First-principles data

WC gives Hf on the Sc site (Hf_Sc) (site 2 of 2) in Al₃ScN₄ in Cm (on 1 of 4 sublattice sites) (remark: doubtful: it includes the strain energy of another functional's geometry) a substitutional energy of 1.77 eV.
GGA-PBE predicts that Sn substituting for Ga (site 2 of 5) in Ga5P4As in Cm (1 in 15) (remark: doubtful: it includes the strain energy of another functional's geometry) has a substitutional energy of 1.70 eV.
GGA-PBEsol gives Ca on the K site (Ca_K) in Ti₂LaKO₆ in P4/mmm (on 1 of 4 sublattice sites) (remark: doubtful: it includes the strain energy of another functional's geometry) a substitutional energy of -1.73 eV.
GGA-PBEsol gives Sn on the Al site (Sn_Al) (next to 3 As and 1 P) in Al₂PAs in R3m (on 1 of 14 sublattice sites) a substitutional energy of 1.74 eV.
PBE+D3(BJ) gives Al on the Ge site (Al_Ge) (site 1 of 2) in Ge₃Si₃N₈ in C2 (on 1 of 6 sublattice sites) (remark: doubtful: it includes the strain energy of another functional's geometry) a substitutional energy of -1.43 eV.
revTPSS predicts that Ga substituting for Si (site 2 of 2) in GeSi5N8 in I-4 (1 in 10) (remark: doubtful: it includes the strain energy of another functional's geometry) has a substitutional energy of 2.81 eV.
r²SCAN predicts that Si on the As site (Si_As) (site 1 of 2) in Sn₄As₃ in R3̄m (on 1 of 12 sublattice sites) has a substitutional energy of 0.93 eV.
r2SCAN+SOC predicts that Hf substituting for Y in YScCo4B4 in P4/mmm (1 in 4) (remark: doubtful: it includes the strain energy of another functional's geometry) has a substitutional energy of 0.40 eV.
r²SCAN gives Ge substituting for Al (site 2 of 4) in Nb3Al8 in C2/m (1 in 24) (remark: doubtful: it includes the strain energy of another functional's geometry) a substitutional energy of 0.28 eV.
GGA-PBE predicts that Al substituting for Be in alpha-quartz BeF2 in P3121 (1 in 9) has a substitutional energy of 2.44 eV.
PET-OMat-S+D3(BJ) (machine-learned potential) gives P on the Te site (P_Te) (site 1 of 6) in Bi₃SbTe₆ in P1 (on 1 of 18 sublattice sites) a substitutional energy of 1.04 eV.
MACE-MPA-0 (machine-learned potential) gives S on the Cl site (S_Cl) in vacancy-ordered double perovskite HfCs₂Cl₆ (on 1 of 24 sublattice sites) a substitutional energy of 2.22 eV.
MACE-MPA-0 (machine-learned potential) gives As on the Ge site (As_Ge) in Si₄C₃Ge in Amm2 (on 1 of 4 sublattice sites) a substitutional energy of -0.82 eV.
GGA-PBEsol gives Ta substituting for Sn in SnSiO4 in C2221 (1 in 4) (remark: doubtful) a substitutional energy of -2.91 eV.
GGA-PBEsol gives Ge on the As site (Ge_As) in KRbAs₂F₁₂ in P1̄ (on 1 of 4 sublattice sites) (remark: doubtful) a substitutional energy of 1.64 eV.
PBE+D3(BJ) gives Ga substituting for Zn (site 2 of 2) in HgCdZn2S4 in P3m1 (1 in 8) (remark: doubtful: it includes the strain energy of another functional's geometry) a substitutional energy of 1.02 eV.
GGA-PBE gives As substituting for Si (next to 6 Cu and 3 Sc) in ScCuSi in P-62m (1 in 9) a substitutional energy of -0.29 eV.
PBE+D3(BJ) gives Cl on the Te site (Cl_Te) (site 3 of 6) in BiSb₃Te₆ in P1 (on 1 of 18 sublattice sites) (remark: doubtful) a substitutional energy of -0.57 eV.
PET-OMat-S (machine-learned potential) gives Sb on the S site (Sb_S) in Pt₃SSe₅ in P3m1 (on 1 of 4 sublattice sites) (remark: doubtful: it includes the strain energy of another functional's geometry) a substitutional energy of -0.12 eV.
r²SCAN gives Sn on the Al site (Sn_Al) in Al₂SbAs in P4̄m2 (on 1 of 16 sublattice sites) (remark: doubtful: it includes the strain energy of another functional's geometry) a substitutional energy of 1.60 eV.
PET-OMat-S (machine-learned potential) predicts that Te on the I site (Te_I) in NaKI₂ in R3̄m (on 1 of 14 sublattice sites) has a substitutional energy of 2.18 eV.
GGA-PBEsol gives As substituting for S in galena (PbS) in Fm-3m (1 in 16) (remark: doubtful: it includes the strain energy of another functional's geometry) a substitutional energy of 1.93 eV.
GGA-PBEsol predicts that Ga on the Sn site (Ga_Sn) in kesterite SnZnCu₂S₄ (on 1 of 4 sublattice sites) (remark: doubtful: it includes the strain energy of another functional's geometry) has a substitutional energy of -0.63 eV.
PET-OMat-S (machine-learned potential) predicts that Ge on the Al site (Ge_Al) (next to 1 As and 3 Sb) in Al₃Sb₂As in P3m1 (on 1 of 12 sublattice sites) has a substitutional energy of 0.86 eV.